1. Li₂Sn₂C₃ (R3m, rhombohedral), at 6 gigapascals: r²SCAN density of states within about 0.2 eV of the Fermi level 0.287 states/eV per atom
2. Mn2FeNi (P4/mmm), +1.5% biaxial strain in the (100) plane, other dimensions held: WC (remark: doubtful) density of states within about 0.2 eV of the Fermi level 1.450 states/eV per atom, mean Fermi velocity 2.538 10⁵ m/s
3. W3Co3SnGeSi2 (Pm): WC density of states within about 0.2 eV of the Fermi level 0.635 states/eV per atom
4. V₆AlSb (Pm3̄, cubic), in the unit cell of Nb₆AlSb: GGA-PBEsol density of states within about 0.2 eV of the Fermi level 1.567 states/eV per atom
5. C15 ZrMo₂: r2SCAN+rVV10 density of states within about 0.2 eV of the Fermi level 0.513 states/eV per atom
6. GePbCSn (P-4m2), -1.6% biaxial strain in the (001) plane: GGA-PBE (remark: doubtful) density of states within about 0.2 eV of the Fermi level 0.207 states/eV per atom, energy relative to the unstrained cell 2.890 meV/atom
7. SnHgTeSe, sheet: GGA-PBE (remark: doubtful: the k-mesh, or the interpolation on it, may be too coarse) density of states within about 0.2 eV of the Fermi level 0.391 states/eV per atom
8. simple cubic Ge: GGA-PBEsol density of states within about 0.2 eV of the Fermi level 0.458 states/eV per atom, mean Fermi velocity 14.48 10⁵ m/s
9. Fe2CoAl (P4/mmm): GGA-PBEsol density of states within about 0.2 eV of the Fermi level 0.938 states/eV per atom, mean Fermi velocity 2.414 10⁵ m/s, spin polarisation near the Fermi level -60.18 %, largest spin moment on one atom 1.942 μB
10. B2 RuAl (Pm3̄m, cubic), ε_biax = -1% in the (111) plane: GGA-PBE density of states within about 0.2 eV of the Fermi level 0.766 states/eV per atom, mean Fermi velocity 5.706 10⁵ m/s
11. Mg₂PtZn (P4/mmm, tetragonal), in the unit cell of Li₂PtZn: GGA-PBE density of states within about 0.2 eV of the Fermi level 0.297 states/eV per atom
12. A15 V3Au (Pm-3n): DFT-LDA density of states within about 0.2 eV of the Fermi level 1.785 states/eV per atom
13. TiN (Fm-3m), on the lattice of InN: GGA-PBEsol density of states within about 0.2 eV of the Fermi level 0.640 states/eV per atom, mean Fermi velocity 5.105 10⁵ m/s, shear modulus (Hill average) 56.61 GPa, Young's modulus (Hill average) 126.4 GPa, elastic constant C11 78.32 GPa, elastic constant C12 43.27 GPa; vs lab value: unstrained TiN (NaCl type, Fm-3m): Young's modulus 390 GPa; unstrained TiN (cubic, Fm-3m): shear modulus 192 GPa
14. AuAg₃In₃Ga (Amm2, orthorhombic), ε_biax = -1% in the (010) plane: rSCAN density of states within about 0.2 eV of the Fermi level 0.316 states/eV per atom
15. NbAg₇ (Im3̄m, cubic): GGA-PBE density of states within about 0.2 eV of the Fermi level 1.655 states/eV per atom
16. TiWCN (R3m, rhombohedral), at 3 gigapascals: GGA-PBE density of states within about 0.2 eV of the Fermi level 0.335 states/eV per atom, mean Fermi velocity 6.188 10⁵ m/s